First-principles data

Sc₅PtAu₄ [#123], (1 1 0) facet, 9.4 Å film by MGGAC → calculated band gap 0.00 eV
HfTiCu₃ [#129], Ta at the Hf position (TaHf), 1 in 8 by r²SCAN → substitution energy E_sub 0.78 eV
Ta₂Nb₅, slab model of the (0001) surface, about 13 Å thick ({111} on the underlying cubic axes), with Ti for the outermost Ta by HISS → electronic density of states near the Fermi level (within about 0.2 eV) 0.936 states/eV per atom
MgCdTe₂ [#26], (1 1 0) facet, 7.9 Å film by HSE06 → surface energy per unit area 0.26 J/m^2
dizirconium silicide [#140], Na at the Si position (NaSi), 12.5% Na by HSE06 → electronic density of states near the Fermi level (within about 0.4 eV) 0.424 states/eV per atom
Ca3Ni2Zn2Sb4 [P-3m1], Hg substituting for Zn, 1 in 6 by PBEsol → substitution energy E_sub 0.40 eV
CoCuSnBi [#156] by LDA → electronic density of states near the Fermi level (within about 0.2 eV) 0.651 states/eV per atom, mean magnitude of the group velocity on the Fermi surface 4.756 10⁵ m/s
NbPt₂ [#139], (1 1 0) facet, 4.8 Å film by vdW-DF-cx → workfunction 4.51 eV
Cu₃VSeS₃ [#160] by MACE-MPA-0+D3(BJ) (machine-learned potential) → bulk elastic modulus 50 GPa
Ta₂Cr₂O₁₁ [#166], 2D sheet, 1 layer by N12-SX → calculated minimum direct band gap 3.278 eV
Hf₂N₂Se [#194], (11-20) facet, 5.4 Å film by HISS → EA 4.65 eV
TaNb₄VC₃ [#1], neutral C vacancy (Vac_C) (next to 4 Nb and 2 Ta), 36-atom cell by HSE06 → electronic density of states near the Fermi level (within about 0.4 eV) 0.341 states/eV per atom
VNi [#129] by PBEsol+SOC → electronic density of states near the Fermi level (within about 0.2 eV) 0.879 states/eV per atom
vanadium ditelluride [#187], neutral vanadium vacancy (Vac_V) (site 3 of 3), 36-atom cell, Te-rich by rVV10 → defect formation energy 1.18 eV
Ga₆Al₂NP₇ [#8], neutral native Al interstitial (Alᵢ), 48-atom cell by HSE06 → calculated largest gap near EF 0.265 eV, calculated E_LUMO − E_HOMO 0.000 eV, net spin magnetic moment per cell 1 Bohr magnetons, highest spin moment of any atom 0.066 Bohr magnetons
Fe2Pt2PdMn2Ni [C2/m] by PET-OMat-S (machine-learned potential) → volume per atom 13.7 Å³ per atom